Compound & Space group & System & Functional & Remark & Result \\
\hline
Zr2MoB6 & P6/mmm & (10-10) face, 4.6 Å slab & SG4 & - & N(E) within ~0.2 eV of EF 0.489 states/eV per atom \\
Mg4AgIn5 & P4/mmm & (110) face, 4.5 Å slab & DFT (r2SCAN) & - & ⟨dNN⟩ 3.044 angstrom; film thickness t from the outermost nuclear positions 2.477 angstrom; smallest interatomic separation 2.883 angstrom \\
Au4Ag2Sn3 & C2/m & - & PET-OMat-S (machine-learned potential) & - & cell volume per atom 21.0 Å³/atom \\
BaIr2Sn2 & - & (010) film, roughly 12 angstroms thick, using the ordered phase's crystallographic axes, outermost tin atoms replaced by lead & hybrid DFT (HSE06) & - & calculated energy band gap 0.00 eV \\
TiNbSe & P4/nmm & sheet, 2 layers thick & MS-B86bl & - & N(E) within ~0.2 eV of EF 0.602 states/eV per atom \\
Hf3VS2Se6 & Cm & - & r2SCAN+D3(BJ) & - & N(E) within ~0.4 eV of EF 0.273 states/eV per atom; spin polarisation near the Fermi level 61.47 %; maximum local spin moment 1.297 Bohr magnetons \\
Na3FeF6 & P21/c & Mn substituting for Fe, 1 in 4 & hybrid DFT (HSE06) & - & calculated E_gap (HOMO-LUMO) 3.714 eV; net spin magnetization integrated over the cell 19 Bohr magnetons; maximum local spin moment 4.261 Bohr magnetons \\
Ta3Ti3WCo5 & Imm2 & - & MACE-MPA-0 (machine-learned potential) & - & isotropic shear modulus μ (Hill approximation) 39.19 GPa; polycrystalline Young's modulus (Hill) 110.2 GPa; maximum zone-centre vibrational frequency of the computational cell 250.4 cm-1; E_mix (ref. Ti6WCo5 and Ta6WCo5, both Immm) -3.429 meV atom⁻¹; Poisson's ratio (Voigt–Reuss–Hill average) 0.406; vL (polycrystal) 4.702 km s⁻¹ \\
Cs2CdGeTe4 & I-42m & - & DFT (LDA) & - & calculated energy band gap 0.78 eV \\
fergusonite lutetium orthoniobate & - & - & hybrid DFT (HSE06) & - & calculated widest DOS gap near the Fermi level EF 5.223 eV; calculated E_gap (HOMO-LUMO) 5.223 eV \\
La3GeSe2 & C2/m & Sb substituting for Ge, 1 in 5 & hybrid DFT (HSE06) & - & N(E) within ~0.4 eV of EF 0.309 states/eV per atom \\
Pd3AuSn2Sb6 & R-3 & Cd substituting for Pd, site fraction 1/6 & hybrid DFT (HSE06) & - & N(E) within ~0.4 eV of EF 0.374 states/eV per atom \\
HfTi2C2 & R-3m & (11-20) face, 6.3 Å slab & hybrid DFT (HSE06) & - & calculated energy band gap 0.00 eV \\
AgAuAl2 & P-1 & - & MS1 & - & calculated energy band gap 0.00 eV \\
Hf4TiVN4 & Cm & - & SevenNet-0 (machine-learned potential) & - & bulk modulus B 202 GPa \\
NbW & P4/nmm & neutral W-site vacancy, supercell of 32 atoms, under tungsten-rich conditions & DFT-PBEsol & - & defect formation enthalpy ΔHf 3.89 eV \\
FeCr2Se4 & C2/m & (010) face, 9.0 Å slab & hybrid DFT (HSE06) & doubtful: it includes the strain energy of another functional's geometry & γ_surf 0.75 J/m2 \\
Ag2S3 & Fdd2 & (010) face, 12.3 Å slab & DFT-PBEsol & - & γ_surf 0.21 J/m2 \\
IrCo2Pt & P4/nmm & (100) face, 7.4 Å slab & DFT-PBEsol & - & γ_surf 2.70 J/m2 \\
Cs2IrFCl5 & I4mm & (100) face, 14.2 Å slab & SevenNet-0 (machine-learned potential) & - & γ_surf 0.08 J/m2 \\
Ti2V4W3 & P-3m1 & (10-10) face, 11.3 Å slab & r2SCAN+D3(BJ) & - & N(E) within ~0.2 eV of EF 1.428 states/eV per atom \\
Ge2As2Te5 & P-3m1 & Cl substituting for Te (next to 3 As), 20% Cl substitution & MS2 & - & calculated widest DOS gap near the Fermi level EF 0.393 eV; calculated E_gap (HOMO-LUMO) 0.000 eV \\
SrMg5In2 & Immm & Ge substituting for In, site fraction 1/6 & BEEF-vdW & - & N(E) within ~0.4 eV of EF 0.389 states/eV per atom \\
La4In2O & I4/mmm & - & DFT (r2SCAN) & - & heat of formation -1.25 eV/atom \\